Calculations on a Cl atom (in Cl5W; bonded to W) of reacted WCl6 (split into Cl5W (on Ir) and Cl (on Ir)) on clean Ir(111) surface (coverage 0.98 per nm²) with r2SCAN+rVV10 (remark: other products may be lower) yield a Cl–W bond length of 2.33 Å and a vertical distance above the highest heavy atom of the adsorbate-free surface of 4.5 Å.
With r2SCAN+rVV10, we obtain for a Cl atom (in Cl4W; bonded to W, and to Al of the surface; one of 4 alike) of reacted WCl6 (split into Cl4W (on Al and Ni) and 2 × Cl (on Al and Ni)) on clean (110) surface of NiAl (coverage 1.08 per nm²) (remark: other products may be lower) a Cl–W bond length of 2.37 Å, an adsorbate–substrate bond distance d(Cl–Al) of 2.52 Å and a vertical distance above the highest heavy atom of the adsorbate-free surface of 2.6 Å.